Calculated properties

[r²SCAN+rVV10] Ca2InBr5 [Cmcm]: mean Bader charge (Ca) = 1.56 e, mean Bader charge (In) = 0.76 e, mean Bader charge (Br) = -0.78 e
[r²SCAN+rVV10] Ca2TeI2 [R-3m]: mean Bader charge (Ca) = 1.50 e, mean Bader charge (Te) = -1.47 e, mean Bader charge (I) = -0.76 e
[r2SCAN meta-GGA] Ba4YMg5 [P4/mmm]: mean Bader charge (Ba) = 0.88 e, mean Bader charge (Y) = 0.89 e, mean Bader charge (Mg) = -0.88 e
[r²SCAN+rVV10] Rb2KGdCl6 [Fm-3m]: mean Bader charge (Rb) = 0.92 e, mean Bader charge (K) = 0.83 e, mean Bader charge (Gd) = 2.09 e, mean Bader charge (Cl) = -0.79 e
[r2SCAN meta-GGA] Ag5Ge2O6 [P-31m]: mean Bader charge (Ag) = 0.45 e, mean Bader charge (Ge) = 2.45 e, mean Bader charge (O) = -1.19 e
[r2SCAN meta-GGA] Ca5Au3 [P6_3/mcm]: mean Bader charge (Ca) = 1.29 e, mean Bader charge (Au) = -2.15 e
[r2SCAN meta-GGA] TiTaMnRu [F-43m]: mean Bader charge (Ti) = 1.40 e, mean Bader charge (Ta) = 0.91 e, mean Bader charge (Mn) = -0.60 e, mean Bader charge (Ru) = -1.71 e
[r²SCAN+rVV10] MgZrBi2 [P4/mmm]: mean Bader charge (Mg) = 1.41 e, mean Bader charge (Zr) = 0.97 e, mean Bader charge (Bi) = -1.19 e
[r²SCAN+U] BaCrWO6 [C2]: mean Bader charge (Ba) = 1.72 e, mean Bader charge (Cr) = 2.08 e, mean Bader charge (W) = 3.18 e, mean Bader charge (O) = -1.16 e
[r²SCAN+rVV10] COSCl2 [P2_1/c]: mean Bader charge (C) = 1.10 e, mean Bader charge (O) = -1.16 e, mean Bader charge (S) = 0.46 e, mean Bader charge (Cl) = -0.20 e
[r2SCAN meta-GGA] Ba3Sr4Sn4 [Immm]: mean Bader charge (Ba) = 1.17 e, mean Bader charge (Sr) = 1.26 e, mean Bader charge (Sn) = -2.14 e
[r²SCAN+U+rVV10] Rb3Ag2NiCl8 [P-3m1]: mean Bader charge (Rb) = 0.88 e, mean Bader charge (Ag) = 0.67 e, mean Bader charge (Ni) = 1.16 e, mean Bader charge (Cl) = -0.64 e
[r2SCAN meta-GGA] Hf2MoAl [P4/mmm]: mean Bader charge (Hf) = 1.02 e, mean Bader charge (Mo) = -1.25 e, mean Bader charge (Al) = -0.79 e
[r2SCAN meta-GGA] CsCdPdF5 [Imma]: mean Bader charge (Cs) = 0.94 e, mean Bader charge (Cd) = 1.51 e, mean Bader charge (Pd) = 1.09 e, mean Bader charge (F) = -0.71 e
[r2SCAN meta-GGA] BaSc2S3 [P-3m1]: mean Bader charge (Ba) = 1.18 e, mean Bader charge (Sc) = 1.70 e, mean Bader charge (S) = -1.53 e
[r2SCAN meta-GGA] VMn3Ru4 [Pmmm]: mean Bader charge (V) = 1.18 e, mean Bader charge (Mn) = 0.69 e, mean Bader charge (Ru) = -0.81 e
[r2SCAN meta-GGA] MgSnP2O7 [P-1]: mean Bader charge (Mg) = 1.79 e, mean Bader charge (Sn) = 1.56 e, mean Bader charge (P) = 3.87 e, mean Bader charge (O) = -1.59 e
[r2SCAN meta-GGA] ZrTiFe2 [P4/mmm]: mean Bader charge (Zr) = 1.19 e, mean Bader charge (Ti) = 1.18 e, mean Bader charge (Fe) = -1.18 e
[r²SCAN+U] Cs2UI2Br4 [I4/mmm]: mean Bader charge (Cs) = 0.87 e, mean Bader charge (U) = 2.18 e, mean Bader charge (I) = -0.65 e, mean Bader charge (Br) = -0.66 e
[r²SCAN+U] CuMgMn3O8 [C2/m]: mean Bader charge (Cu) = 1.29 e, mean Bader charge (Mg) = 1.77 e, mean Bader charge (Mn) = 1.98 e, mean Bader charge (O) = -1.12 e
[r2SCAN meta-GGA] SrRh3Sb2 [C2/m]: mean Bader charge (Sr) = 1.38 e, mean Bader charge (Rh) = -0.54 e, mean Bader charge (Sb) = 0.12 e
[r2SCAN meta-GGA] Ti8TaNb6 [R-3]: mean Bader charge (Ti) = 0.61 e, mean Bader charge (Ta) = -1.24 e, mean Bader charge (Nb) = -0.61 e
[r²SCAN+rVV10] C34H8Cu4F20 [P-1]: mean Bader charge (Cu) = 0.48 e, mean Bader charge (C) = 0.32 e, mean Bader charge (H) = 0.08 e, mean Bader charge (F) = -0.67 e
[r²SCAN+rVV10] (H3O)SbF6 [I213]: mean Bader charge (Sb) = 3.42 e, mean Bader charge (O) = -1.22 e, mean Bader charge (H) = 0.70 e, mean Bader charge (F) = -0.72 e
[r2SCAN meta-GGA] Ba2PtAu6Bi [C2/m]: mean Bader charge (Ba) = 1.44 e, mean Bader charge (Pt) = -0.43 e, mean Bader charge (Au) = -0.42 e, mean Bader charge (Bi) = 0.05 e
[r²SCAN+rVV10] Nb6HI11 [Pccn]: mean Bader charge (Nb) = 1.02 e, mean Bader charge (H) = -0.52 e, mean Bader charge (I) = -0.51 e
[r2SCAN meta-GGA] Ac2H5 [I4_1/amd]: mean Bader charge (Ac) = 1.85 e, mean Bader charge (H) = -0.74 e
[r2SCAN meta-GGA] Ni4GaAl [C2/m]: mean Bader charge (Ni) = -0.57 e, mean Bader charge (Ga) = 0.36 e, mean Bader charge (Al) = 1.94 e
[r2SCAN meta-GGA] TaNbNi2B2 [Amm2]: mean Bader charge (Ta) = 1.47 e, mean Bader charge (Nb) = 1.37 e, mean Bader charge (Ni) = -0.45 e, mean Bader charge (B) = -0.97 e
[r2SCAN meta-GGA] ScPdCuGa [F-43m]: mean Bader charge (Sc) = 1.58 e, mean Bader charge (Pd) = -1.10 e, mean Bader charge (Cu) = -0.45 e, mean Bader charge (Ga) = -0.03 e
[r2SCAN meta-GGA] TaCrB2 [Amm2]: mean Bader charge (Ta) = 1.32 e, mean Bader charge (Cr) = 0.69 e, mean Bader charge (B) = -1.00 e
[r²SCAN+rVV10] BaNiScSe3 [P-1]: mean Bader charge (Ba) = 1.42 e, mean Bader charge (Ni) = 0.31 e, mean Bader charge (Sc) = 1.79 e, mean Bader charge (Se) = -1.17 e